Computed values

When the reaction O-H* + Hf(NMe2)4 → O-Hf(NMe2)3* + HNMe2 (Hf(NMe2)4 = tetrakis(dimethylamido)hafnium) at a full inhibitor layer of p-toluidine (bound by toluidine + OH* → C7H8N* + H2O; 4.2 per nm²), less one molecule per cell, on a-HfO2 with a surface OH coverage of 6.7 per nm² (1.19 nm² periodic slab model) is calculated with ωB97M-V//r²SCAN+rVV10 (remark: not checked against measurements; from a constrained structure, not a true saddle; one patch of a glass that a learned potential made), the transition-state energy (relative to the separated reactants) is 1.60 eV, the activation barrier (from the adsorbed state) is 2.73 eV and the shift of the transition-state energy by the inhibitor (inhibited less uninhibited surface, each at its best site) is 3.73 eV.